First-principles data

MgSc2MoO6 (space group P1) / r2SCAN+U shifted to the HSE06 gap / calculated E<sub>onset</sub> − E<sub>g</sub> 0.11 eV / direct absorption onset at α = 10 μm⁻¹ 4.35 eV / direct absorption coefficient at 589 nm 1.2 per μm / ideal solar cell efficiency for a 0.5 μm thick absorber with direct absorption only 10.2 %
Ca<sub>4</sub>Cu<sub>3</sub>Zn<sub>2</sub>P<sub>5</sub> (space group P6<sub>3</sub>/mmc) / r2SCAN shifted to the HSE06 gap / calculated E<sub>onset</sub> − E<sub>g</sub> 1.70 eV / direct absorption onset at α = 10 μm⁻¹ 2.54 eV / direct absorption coefficient at 589 nm 0.39 per μm / ideal solar cell efficiency for a 0.5 μm thick absorber with direct absorption only 3.3 %
AgAuCl6 (space group C2/m) / r2SCAN+rVV10 shifted to the HSE06 gap / calculated E<sub>onset</sub> − E<sub>g</sub> 0.63 eV / direct absorption onset at α = 10 μm⁻¹ 2.46 eV / direct absorption coefficient at 589 nm 0.46 per μm / ideal solar cell efficiency for a 0.5 μm thick absorber with direct absorption only 14.6 %
Al<sub>2</sub>CrS<sub>4</sub> (space group P-1) / r2SCAN shifted to the HSE06 gap / calculated E<sub>onset</sub> − E<sub>g</sub> 0.40 eV / direct absorption onset at α = 10 μm⁻¹ 3.85 eV / direct absorption coefficient at 589 nm 0.00 per μm / ideal solar cell efficiency for a 0.5 μm thick absorber with direct absorption only 9.5 %
NaNbN<sub>2</sub> (space group R-3m) / r2SCAN shifted to the HSE06 gap / calculated E<sub>onset</sub> − E<sub>g</sub> 0.31 eV / direct absorption onset at α = 10 μm⁻¹ 2.27 eV / direct absorption coefficient at 589 nm 0.00 per μm / ideal solar cell efficiency for a 0.5 μm thick absorber with direct absorption only 15.1 %
SrAl<sub>2</sub>As<sub>2</sub> (space group P2/m) / r2SCAN shifted to the HSE06 gap / calculated E<sub>onset</sub> − E<sub>g</sub> 0.92 eV / direct absorption onset at α = 10 μm⁻¹ 2.52 eV / direct absorption coefficient at 589 nm 2.2 per μm / ideal solar cell efficiency for a 0.5 μm thick absorber with direct absorption only 13.7 %
Cs2RuCl5F (space group I4mm) / r2SCAN+rVV10 shifted to the HSE06 gap / calculated E<sub>onset</sub> − E<sub>g</sub> 1.24 eV / direct absorption onset at α = 10 μm⁻¹ 3.35 eV / direct absorption coefficient at 589 nm 0.030 per μm / ideal solar cell efficiency for a 0.5 μm thick absorber with direct absorption only 2.4 %
CrW2O6 (space group P3) / r2SCAN+U shifted to the HSE06 gap / calculated E<sub>onset</sub> − E<sub>g</sub> 0.07 eV / direct absorption onset at α = 10 μm⁻¹ 1.47 eV / direct absorption coefficient at 589 nm 17 per μm / ideal solar cell efficiency for a 0.5 μm thick absorber with direct absorption only 16.6 %